* monoclinic PbGa2GeTe2 (C2/m), two-dimensional (2D) nanosheet, 2 layers: r2SCAN+D3(BJ) valence band maximum below the vacuum level 4.48 eV
* 2H-tungsten telluride (P6_3/mmc), two-dimensional (2D) nanosheet, 2 layers: RPBE valence band maximum below the vacuum level 4.45 eV
* BiSc3Se2Te3S, neutral missing Se atom (next to 2 Bi and 4 Sc) in a sheet, 20-atom cell: DFT (PBE) (remark: doubtful) valence band maximum below the vacuum level 4.90 eV
* GaSe, neutral Se-on-Ga antisite in a sheet, 64-atom cell: DFT-LDA (remark: doubtful) valence band maximum below the vacuum level 5.57 eV